Calculated properties

formula & space group & case & theory & remark & result & measured \\
\hline
hexagonal boron arsenide & P6$_3$/mmc, #194 & atomically thin sheet, thickness 1 layer & HSEsol & - & calculated smallest direct gap 1.180 eV & bulk BAs (F-43m): smallest direct gap = 4.12 eV (298 K, ellipsometry) \\
orthorhombic indium(I) chloride & Cmcm, #63 & substitutional Cd on the In site, with 12.5% cadmium & rVV10 & doubtful: the moment doesn't fit the electron count, so bands are partly filled on this k-mesh & net spin moment of the cell 0.833 μB; largest spin moment on one atom 0.177 μB & - \\
rock-salt zinc(II) oxide & - & - & HSE06@PBE & - & calculated band gap 2.5 eV & ZnO (wurtzite, P63mc): band gap = 3.4 eV (300 K) \\
orthorhombic tungsten diphosphide (010) & Cmc2$_1$, #36 & thickness t = 5.6 Å & DFT-LDA & - & work function 5.2 eV & - \\
germanium oxide & - & thin film exposing the (001) face, about 11 Å thick, with sulfur in place of the outermost oxygen & DFT (PBE) & - & electron affinity 5.4 eV & - \\
SnGeSTe & Cm & - & DFT-LDA & - & volume 25 Å³/atom & - \\
barium chloride & - & thin film exposing the (110) face, about 10 Å thick, with lead in place of the outermost barium & HSE06@PBE & - & electron affinity 3.0 eV & - \\
RbMgH3 & Pm-3m & - & DFT (PBEsol) & - & lattice constant a 4.066 Å; density 2.786 g/cm³; mean distance to the nearest neighbour 2.202 Å; mean distance from Mg to its 6 nearest neighbours 2.033 Å & - \\